First-principles data

Mn3Co2 (C2/c), (001) surface, 5.8 Å film / PBEsol+SOC (remark: doubtful) / electronic DOS in a window of about ±0.2 eV centered on the Fermi energy 1.354 states/eV per atom / maximum atom-resolved spin moment 3.237 Bohr magnetons / largest absolute orbital contribution to an atom's magnetic moment 0.053 Bohr magnetons
tetragonal Cu1 Mo1 Ti6(100) surface (No. 139), t_film = 4.3 Å / PBEsol / workfunction 4.15 eV
tetragonal Ga5 Mn1 Zr1 (No. 123), neutral manganese vacancy, relative to the pure elements, supercell of 28 atoms / r2SCAN / formation energy 0.17 eV
NaLiAl2Se4 (I-4) / PBEsol / static dielectric constant 7.8
cubic strontium titanate, substitutional rhenium on the strontium site, 1 of 8 replaced / MACE-MPA-0 (machine-learned potential) (remark: doubtful: the cell's symmetry or starting geometry may have kept it from a lower structure) / substitution energy E_sub 11.08 eV
Sc4Pd2AuGa (R-3m), (10-10) surface, 6.7 Å film / HSE06 / electronic DOS in a window of about ±0.2 eV centered on the Fermi energy 0.458 states/eV per atom
monoclinic Co3 Fe2 Pt4(001) surface (No. 12), t_film = 15.0 Å / LDA (remark: doubtful: it includes the strain energy of another functional's geometry) / specific surface energy 3.21 J/m²
tetragonal Al3 Cu1 Ru2(100) surface (No. 129), t_film = 8.5 Å / LDA / electronic DOS in a window of about ±0.2 eV centered on the Fermi energy 0.516 states/eV per atom